Computed values

monoclinic NaBiSe₂ [C2/c, No. 15] was studied in r²SCAN+rVV10, where its magnetization M equals 0.0 μB/atom.

tetragonal Zn₂SnGeN₄ [I4̄2m, No. 121] was studied in r²SCAN+rVV10, where its formation energy equals -0.2 eV per atom.

Within r²SCAN+U, monoclinic Na₁₀Cu₅Ti₄SnO₂₀ [C2/m, No. 12] (remark: without LO-TO splitting) is found to have a highest-frequency Γ mode without LO–TO splitting of 649 1/cm.

Within HSE06+D3, Li2Mg2S3 [R-3m] is found to have a V/N of 15 Å³/atom.

Within r²SCAN+rVV10, Ba2AuAs [Fm-3m] is found to have a G of 24 GPa and an elastic modulus (E) of 61 GPa.

Within DFT (r2SCAN), trigonal SrGeSi₄ [P3̄m1, No. 164] is found to have a bulk modulus B0 of 72 GPa.

rhombohedral FeCr(BO₃)₂ [R3̄, No. 148] was studied in r²SCAN+U, where its largest site-resolved magnetic moment equals 4.06 Bohr magnetons, its volume magnetization μ0M equals 0.26 T and its energy gain of the FM state over the most stable alternative spin configuration equals -58 meV per magnetic atom.

monoclinic Sm₄Cu₃MoO₁₂ [P2₁/m, No. 11] was studied in r²SCAN+U (remark: 4f levels left out), where its calculated band-gap energy equals 1.5 eV.

Within r²SCAN with independent particles and HSE06's gap, at long wavelengths, monoclinic Tl₄ZnNb₂O₈ [C2/m, No. 12] is found to have a static birefringence Δn (IPA) of 0.021 and a static refractive index in the independent-particle approximation of 2.11.

MgV2F6 [C2/m] was studied in DFT (r2SCAN), where its volumetric mass density equals 3.64 g/cm3, its decomposition energy ΔEd (compound minus competing phases) equals 42 meV atom⁻¹ and its cohesive energy per atom equals 5.08 eV per atom.

Within r²SCAN+rVV10, a (010) slab of monoclinic TlSn₂Br₅ [P2₁/c, No. 14] is found to have an ionization potential (IP) of 6.4 eV.

Within DFT (r2SCAN), YTe2 [C2/m] is found to have a V/N of 35 Å³/atom.

Within DFT (r2SCAN), Ba2YAlO5 [P21/m] is found to have a formation energy of -3.4 eV per atom.

Within DFT (r2SCAN), trigonal MgHf₂CoNi₂Sb₃ [P3m1, No. 156] (remark: without spin-orbit coupling) is found to have a calculated band-gap energy of 0.1 eV.

A (210) slab of cubic NbTc₂Ge [Fm3̄m, No. 225] was studied in DFT (r2SCAN), where its surface formation energy equals 2.5 J/m².

rock salt ZrN was studied in DFT (r2SCAN), where its spin polarization of the current (negative for minority spin) equals 0.00 %, its smallest principal plasma frequency equals 8.93 eV, its ωp (maximum over directions) equals 8.93 eV, its ρλ product equals 6.7 10⁻¹⁶ Ω m², its ρλ figure of merit along the optimum axis equals 6.7 10⁻¹⁶ Ω m² and its resistivity scaling figure of merit ρ0 × λ (worst axis) equals 6.7 10⁻¹⁶ Ω m².